{"formula": "Nb5Tl", "sg": "Cmmm", "xc": "DFT-PBEsol", "density of states within about 0.4 eV of the Fermi level [states/eV per atom]": 0.822, "highest zone-centre vibration of the computed cell [cm⁻¹]": 230.1}
{"formula": "WTa2N3", "sg": "P-6m2", "xc": "DFT-PBEsol", "density of states within about 0.4 eV of the Fermi level [states/eV per atom]": 0.330}
{"formula": "Al6Rh5Ru", "sg": "Immm", "case": "Sn_Al center (next to 6 Rh and 2 Ru), 1 in 12", "xc": "optB88-vdW", "remark": "doubtful", "density of states within about 0.4 eV of the Fermi level [states/eV per atom]": 0.294}
{"formula": "Sr2CuO2ClBr", "sg": "I4mm", "case": "K substituting for Sr (site 1 of 2), 1 in 10", "xc": "DFT-HSE06", "density of states within about 0.4 eV of the Fermi level [states/eV per atom]": 0.117}
{"formula": "CuFr2F5", "sg": "P4/mmm", "case": "neutral V_Fr center, 32-atom cell", "xc": "DFT-PBEsol", "density of states within about 0.4 eV of the Fermi level [states/eV per atom]": 0.343, "spin polarisation near the Fermi level [%]": 45.43, "net spin moment of the cell [μB]": 2.472, "largest spin moment on one atom [μB]": 0.354}
{"formula": "Pd4CaP2", "sg": "P4_2/mnm", "case": "Sc_Ca center, 1 in 4", "xc": "r2SCAN+SOC", "density of states within about 0.4 eV of the Fermi level [states/eV per atom]": 0.509}
{"formula": "Ni2Co3CuS8", "sg": "R3m", "case": "Mn_Ni center (4-fold site), 1 in 4", "xc": "DFT-r2SCAN", "remark": "doubtful", "density of states within about 0.4 eV of the Fermi level [states/eV per atom]": 0.344, "spin polarisation near the Fermi level [%]": 24.16, "net spin moment of the cell [μB]": 3.068, "largest spin moment on one atom [μB]": 3.889}
{"formula": "SnW3Se8", "sg": "P-3m1", "xc": "HLE17", "density of states within about 0.4 eV of the Fermi level [states/eV per atom]": 0.649}
{"formula": "V2W3N5", "sg": "Cm", "case": "neutral V vacancy (site 1 of 2), 30-atom cell", "xc": "DFT-HSE06", "density of states within about 0.4 eV of the Fermi level [states/eV per atom]": 0.259}
{"formula": "Ruddlesden–Popper V2Sr3O7", "sg": "I4/mmm", "xc": "DFT (LDA)", "density of states within about 0.4 eV of the Fermi level [states/eV per atom]": 0.317}
{"formula": "VZrNb2B3", "sg": "Cm", "xc": "DFT-HSE06", "density of states within about 0.4 eV of the Fermi level [states/eV per atom]": 0.361, "shear modulus (Hill average) [GPa]": 110.9, "Young's modulus (Hill average) [GPa]": 276.5, "highest zone-centre vibration of the computed cell [cm⁻¹]": 692.5, "energy of mixing from Nb2V2B3 and Nb2Zr2B3 in the C2/m structure [meV/atom]": 66.65, "Poisson's ratio (Hill average)": 0.247}
{"formula": "Zn4La", "sg": "Cmcm", "case": "neutral V_Zn center (site 1 of 3), 30-atom cell", "xc": "r2SCAN+SOC", "density of states within about 0.4 eV of the Fermi level [states/eV per atom]": 0.584}
{"formula": "Sn2YMg", "sg": "I-42m", "xc": "mTASK", "density of states within about 0.4 eV of the Fermi level [states/eV per atom]": 0.176}
{"formula": "Zr2O", "sg": "P-3m1", "case": "neutral O interstitial, 27-atom cell", "xc": "DFT (LDA)", "density of states within about 0.4 eV of the Fermi level [states/eV per atom]": 0.414}
{"formula": "Ta2ZrK3O9", "sg": "P-3m1", "xc": "DFT-HSE06", "density of states within about 0.4 eV of the Fermi level [states/eV per atom]": 0.347}
{"formula": "Ti3Ni", "sg": "Imm2", "case": "Al substituting for Ni, 20% Al", "xc": "DFT-r2SCAN", "density of states within about 0.4 eV of the Fermi level [states/eV per atom]": 1.075}
{"formula": "CuAu2Ta", "sg": "P4/mmm", "case": "neutral Ta_Cu center, 32-atom cell", "xc": "DFT-r2SCAN", "density of states within about 0.4 eV of the Fermi level [states/eV per atom]": 0.566}
{"formula": "Mg3Pd2AuGa3", "sg": "P-62m", "case": "neutral Ga vacancy, 27-atom cell", "xc": "DFT-HSE06", "density of states within about 0.4 eV of the Fermi level [states/eV per atom]": 0.287}
{"formula": "Hf5Te4", "sg": "I4/m", "case": "La_Hf center (13-fold site), 6.67% La", "xc": "HSE12s", "density of states within about 0.4 eV of the Fermi level [states/eV per atom]": 0.512}
{"formula": "Ni3Ti-type Pt3Ti", "xc": "r2SCAN+SOC", "density of states within about 0.4 eV of the Fermi level [states/eV per atom]": 0.502}
{"formula": "Cr2WTiN2", "sg": "P4mm", "case": "S_N center (next to 1 Cr, 1 Ti and 4 W), 1 in 8", "xc": "HISS", "density of states within about 0.4 eV of the Fermi level [states/eV per atom]": 0.285}
{"formula": "RhIr6V", "sg": "P4/mmm", "xc": "DFT-r2SCAN", "density of states within about 0.4 eV of the Fermi level [states/eV per atom]": 0.884}
{"formula": "Sc2HfS4", "sg": "Cmmm", "case": "neutral Sc vacancy, 28-atom cell", "xc": "DFT-r2SCAN", "density of states within about 0.4 eV of the Fermi level [states/eV per atom]": 0.339}
{"formula": "6R-tantalum disulphide", "xc": "DFT-HSE06", "remark": "doubtful: a reported test of magnetic order or of stability may not show what is said of it", "density of states within about 0.4 eV of the Fermi level [states/eV per atom]": 0.425}